Simulation summary

MoTaS₂Se₂ (P3m1), -4.5% biaxial strain in the (0001) plane; PBE+D3(BJ); strain component in the direction normal to (0001) 1.387 %
Ga₂NP (P3m1), -1.5% biaxial strain in the (0001) plane; PBE; strain component in the direction normal to (0001) 0.691 %
In₂Ni₃Cu (P-6m2), +0.5% biaxial strain in the (0001) plane; PBEsol (remark: doubtful); strain component in the direction normal to (0001) -0.270 %
Cr₄Mo₄CN₇ (P3m1), +0.8% biaxial strain in the (0001) plane; PBE (remark: doubtful); strain component in the direction normal to (0001) -0.404 %
TaCe₃O₆Cl₃ (P6₃/m), +0.8% biaxial strain in the (0001) plane; PBEsol; strain component in the direction normal to (0001) -0.362 %
GaTlSeTe (P-6m2), +3% biaxial strain in the (0001) plane; PBE+D3(BJ); strain component in the direction normal to (0001) -2.341 %
AlTa₄C₃ (P6₃/mmc), +2.4% biaxial strain in the (0001) plane; r²SCAN; strain component in the direction normal to (0001) -1.732 %
FeTaS4 (P-6m2), +3% biaxial strain in the (0001) plane; PBE+D3(BJ); strain component in the direction normal to (0001) -1.318 %